DFT results

According to HSE06, C2 Hf1 Nb3 P2 (P3m1) has a volume of 13.7 Å³ per atom. According to r2SCAN, Al1 Ge1 In3 O8 (Cm) has a mass per unit volume of 5.999 g/cm³, an average nearest-neighbour interatomic distance of 1.947 angstrom, a cell length a of 12.51 angstrom, a unit-cell edge length b of 3.108 angstrom, a c lattice constant of 10.01 angstrom and an interaxial angle β in the conventional cell of 125.5 deg. At the HSE06 level, OsHCl6 (C2/m) (at 2 GPa) shows a net magnetization of 0.00 μB per atom. At the rVV10 level, Cl6 Cu2 Sn1 (R3) (under biaxial strain of +1.5% in the (0001) plane) shows a minimum optical phonon frequency ω_min at the Γ point (imaginary modes negative) of 62.13 cm^-1. According to r²SCAN+D3(BJ)-ATM+SOC, Cu1 In1 N2 Ti4 (P-6m2) has a mean density of states in a window of roughly ±0.2 eV centred on EF of 0.532 states/eV per atom. At the PBEsol level, Ba1 Cl1 O6 Rb1 Sr1 (R3m) shows an electron effective mass m* of 0.65 mₑ. At the r²SCAN+D3(BJ) level, PCl2Br (P1) shows a volume of 31.2 Å³ per atom. At the r2SCAN level, Cd6S2TeSe3 (Cm) shows a volume of 28.6 Å³ per atom. At the PET-OMat-S (machine-learned potential) level, Be1 Cd2 Te5 Zn2 (R3m) shows a G_VRH of 17.88 GPa, a VRH Young's modulus of 46.69 GPa, an elastic stiffness constant C11 of 63.83 GPa, an elastic stiffness constant C12 of 26.25 GPa, an elastic stiffness constant C13 of 25.08 GPa and an elastic stiffness constant C33 of 81.73 GPa. According to PBEsol, Se4 Si3 (Pbam) (uniaxial [010] strain of +1.6%) (remark: doubtful: it relaxed to a cell whose proportions differ from the given one's by over 8%) has a strain energy per atom of 1.399 meV per atom and a uniaxial stress (+ tensile, − compressive) of 1.435 GPa. According to HSE06, wolframite-type NiMoO4 (uniaxial [100] strain of -2.4%) (remark: not the ground state) has a net magnetization of 0.33 μB per atom. At the r2SCAN level, Lu1 O4 Sb1 (Cmmm) shows a mass per unit volume of 7.753 g/cm³, an average nearest-neighbour interatomic distance of 2.016 angstrom, a cell length a of 6.794 angstrom, a unit-cell edge length b of 7.074 angstrom, a c lattice constant of 3.215 angstrom and a Lu-site bond length averaged over the 6 nearest neighbours of 2.199 angstrom. At the RS-DDH level, Hf2TiS5Se (Cm) (+3% uniaxial strain along [100]) shows a theoretical electronic band gap of 1.08 eV. At the PBEsol level, Cs1 I3 K2 (P-3m1) shows an E_f of -1.65 eV per atom. At the PBEsol+D3 level, Na3H3I2ClBr3 (Cm) (remark: doubtful: it includes the strain energy of another functional's geometry) shows an E_f of -1.01 eV per atom. At the PBEsol level, Mg2Zr2Hg (I4/mmm) shows an incompressibility of 71 GPa.